Calculations on B on C's site next to interstitial H in 3C-SiC (F-43m) (3C polytype, charge +1, spin 1/2, about C2v symmetry, nucleus: C with 4 Si at 1.87 to 1.89 Å, 3.12 Å from the atom with the most spin, mean of 4 alike) with PBEsol on HSE06 geometries (remark: probably depends on the cell's size) yield an isotropic ¹³C hyperfine coupling constant of 1.29 MHz, an axial component b of the carbon-13 hyperfine tensor (A∥ = a + 2b) of 2.42 MHz and an atomic spin population (Voronoi partitioning) of 0.021 electrons.

With DD-PBE0 on HSE06 geometries, we obtain for S on C's site in C (Fd-3m) (charge -1, spin 1/2, about C2v symmetry, nucleus: C with 4 C at 1.52 to 1.55 Å, 2.54 Å from the atom with the most spin, mean of 2 alike) (remark: probably depends on the cell's size) an isotropic ¹³C hyperfine coupling constant of 25.8 MHz, an axial component b of the carbon-13 hyperfine tensor (A∥ = a + 2b) of 0.62 MHz and an atomic spin population (Voronoi partitioning) of 0.010 electrons.